Experiment gives unstrained HfSiSe (tetragonal, P4/nmm) a = 3.63, c = 8.32 Å and a density of 8.65 g/cm³ (X-ray density).
Task: estimate the r²SCAN result for tetragonal hafnium silicon selenide (space group P4/nmm) (+1% isotropic strain within the (100) plane).
Answer: cell length c 8.416 angstrom, mass density 8.648 g/cm³, nearest-neighbor distance averaged over all atoms 2.686 angstrom, minimum distance from Si to its nearest neighbors 2.553 angstrom, longest Si–neighbour distance in the first coordination sphere 2.785 angstrom and strain component in the direction normal to (100) -0.710 %

Task: estimate the r²SCAN result for hexagonal CaSb (calcium antimonide) (space group P63/mmc) (remark: doubtful: the k-mesh, or the interpolation on it, may be too coarse).
Answer: cell length c 6.565 angstrom, mass density 4.119 g/cm³, nearest-neighbor distance averaged over all atoms 3.216 angstrom, minimum distance from Ca to its nearest neighbors 3.216 angstrom and longest Ca–neighbour distance in the first coordination sphere 3.216 angstrom

Task: estimate the r²SCAN result for tetragonal RhNiCu3Al5 intermetallic (space group P4mm) (+1% isotropic strain within the (100) plane).
Answer: cell length c 14.58 angstrom, mass density 6.310 g/cm³, nearest-neighbor distance averaged over all atoms 2.542 angstrom, minimum distance from Al to its nearest neighbors 2.484 angstrom, longest Al–neighbour distance in the first coordination sphere 3.001 angstrom and strain component in the direction normal to (100) -1.432 %

Q: What does r²SCAN give for BaGe3O4 (space group P-62c) (+1.6% biaxial strain in the (10-10) plane)?
A: The cell length c is 5.795 angstrom, the mass density is 5.053 g/cm³, the nearest-neighbor distance averaged over all atoms is 2.023 angstrom, the minimum distance from Ba to its nearest neighbors is 2.751 angstrom, the longest Ba–neighbour distance in the first coordination sphere is 2.897 angstrom and the strain component in the direction normal to (10-10) is -1.776 %.

Experiment gives unstrained Ni3C (R-3c) a density of 7.957 g/cm³ (298 K).
Q: What does r²SCAN give for hexagonal nickel carbide (space group P6322) (+1.5% isotropic strain within the (10-10) plane)?
A: The cell length c is 4.343 angstrom, the mass density is 8.066 g/cm³, the nearest-neighbor distance averaged over all atoms is 1.873 angstrom, the minimum distance from C to its nearest neighbors is 1.873 angstrom, the longest C–neighbour distance in the first coordination sphere is 1.887 angstrom and the strain component in the direction normal to (10-10) is -1.632 %.

Task: estimate the GGA-PBEsol result for tetragonal MnFe2Pt2Ni5 intermetallic (space group P4/mmm) (ε_[100] = -0.5%, uniaxial).
Answer: cell length c 17.61 angstrom, mass density 11.93 g/cm³, nearest-neighbor distance averaged over all atoms 2.503 angstrom, minimum distance from Fe to its nearest neighbors 2.474 angstrom, longest Fe–neighbour distance in the first coordination sphere 2.598 angstrom and mean transverse normal strain 0.146 %

Q: What does HSE give for tetragonal Hg2GeTe4 (space group I-4) (-1% isotropic strain within the (100) plane)?
A: The cell length c is 12.23 angstrom, the mass density is 7.048 g/cm³, the nearest-neighbor distance averaged over all atoms is 2.674 angstrom, the minimum distance from Te to its nearest neighbors is 2.603 angstrom, the longest Te–neighbour distance in the first coordination sphere is 2.863 angstrom and the strain component in the direction normal to (100) is 0.980 %.

When unstrained Al2Cu (C16, I4/mcm) is measured, the density is 4.357 g/cm³. When unstrained Al2Cu (khatyrkite, I4/mcm) is measured, a = 6.07, c = 4.89 Å (X-ray diffraction).
Q: What does r²SCAN give for θ-Al2Cu (space group I4/mcm) (+1.2% isotropic strain within the (100) plane)?
A: The cell length c is 4.871 angstrom, the mass density is 4.452 g/cm³, the nearest-neighbor distance averaged over all atoms is 2.518 angstrom, the minimum distance from Cu to its nearest neighbors is 2.435 angstrom, the longest Cu–neighbour distance in the first coordination sphere is 2.565 angstrom and the strain component in the direction normal to (100) is -0.931 %.

Task: estimate the HSE result for tetragonal MgSc2GeN4 (space group I-42m) (ε_[100] = -1%, uniaxial).
Answer: cell length c 9.241 angstrom, mass density 3.833 g/cm³, nearest-neighbor distance averaged over all atoms 1.965 angstrom, minimum distance from Ge to its nearest neighbors 1.881 angstrom, longest Ge–neighbour distance in the first coordination sphere 1.881 angstrom and mean transverse normal strain 0.408 %

Q: What does HSE give for rhombohedral CdHgS2 (cadmium mercury sulfide) (space group R3m) (-0.75% isotropic strain within the (10-10) plane)?
A: The cell length c is 20.27 angstrom, the mass density is 6.129 g/cm³, the nearest-neighbor distance averaged over all atoms is 2.547 angstrom, the minimum distance from S to its nearest neighbors is 2.543 angstrom, the longest S–neighbour distance in the first coordination sphere is 2.558 angstrom and the strain component in the direction normal to (10-10) is 0.804 %.

As measured, unstrained SeO2 (C47 type, P42/mbc) has a = 8.37, c = 5.061 Å. As measured, unstrained SeO2 (downeyite, P42/mbc) has a density of 4.161 g/cm³ (X-ray).
Task: estimate the r2SCAN+D3(BJ) result for alpha-selenium(IV) oxide (ε_[100] = -2.4%, uniaxial).
Answer: cell length c 5.071 angstrom, mass density 4.270 g/cm³, nearest-neighbor distance averaged over all atoms 1.694 angstrom, minimum distance from O to its nearest neighbors 1.638 angstrom, longest O–neighbour distance in the first coordination sphere 1.809 angstrom and mean transverse normal strain 0.790 %

Q: What does GGA-PBEsol give for tetragonal Ti5FeZn4 intermetallic (space group P4/mmm) (remark: doubtful)?
A: The cell length c is 16.16 angstrom.

Q: What does r²SCAN give for rhombohedral Ge4Si3C (space group R3m) (+3% isotropic strain within the (11-20) plane)?
A: The cell length c is 38.06 angstrom, the mass density is 4.043 g/cm³, the nearest-neighbor distance averaged over all atoms is 2.236 angstrom, the minimum distance from Ge to its nearest neighbors is 2.241 angstrom, the longest Ge–neighbour distance in the first coordination sphere is 2.527 angstrom and the strain component in the direction normal to (11-20) is -1.379 %.

In experiments on N2 (β, hexagonal, P63/mmc) at ambient pressure, a = 4.04, c = 6.6 Å (39 K).
Q: What does HSE06+D3 give for hexagonal nitrogen (space group P63/mmc) (under 1 GPa) (remark: doubtful: two programs disagree under rev-vdW-DF2)?
A: The cell length c is 7.117 angstrom.

Task: estimate the r²SCAN result for tetragonal ZrRhAl5 intermetallic (space group P4/mmm) (-2.4% isotropic strain within the (100) plane).
Answer: cell length c 6.592 angstrom, mass density 4.817 g/cm³, nearest-neighbor distance averaged over all atoms 2.568 angstrom, minimum distance from Al to its nearest neighbors 2.445 angstrom, longest Al–neighbour distance in the first coordination sphere 2.934 angstrom and strain component in the direction normal to (100) 1.183 %

Task: estimate the HSE result for Ba2GaNbO6 (space group P4/mmm) (-2.4% uniaxial strain along [100]).
Answer: cell length c 8.254 angstrom, mass density 6.783 g/cm³, nearest-neighbor distance averaged over all atoms 2.119 angstrom, minimum distance from Ba to its nearest neighbors 2.711 angstrom, longest Ba–neighbour distance in the first coordination sphere 3.024 angstrom and mean transverse normal strain 0.763 %